Calculated properties

r2SCAN on HSE06 geometries gives substitutional zinc on the tin site (Zn_{Sn}) in rutile tin dioxide [No. 136] (charge 0, spin 1, about C2v symmetry, nucleus: O with 2 Sn at 2.14 to 2.16 Å and 1 Zn at 2.32 Å, with the most spin, mean of 2 alike) (remark: a lower, rearranged state exists; in a test radical the isotropic part was over 25% off the all-electron value) a ¹⁷O isotropic hyperfine coupling constant of -48.7 MHz and an anisotropic part b of the ¹⁷O hyperfine interaction (A∥ = a_iso + 2b) of -60.6 MHz. HSE gives Cl on C's site next to vanadium (V, which isn't a vacancy) on Si's site in 4H-SiC [P63mc] (4H polytype, charge +1, spin 3/2, on the quasi-cubic site of C and the quasi-cubic site of Si, about Cs symmetry, nucleus: Si with 4 C at 1.85 to 1.93 Å, 2.7 Å from the atom with the most spin, mean of 2 alike) an atomic spin population (Voronoi partitioning) of 0.017 electrons, a site-projected net spin of s character (PAW sphere) of 0.004 electrons, an atomic p spin population ρp (PAW sphere) of 0.001 electrons and a d-orbital spin population in the atom's PAW sphere of 0.006 electrons.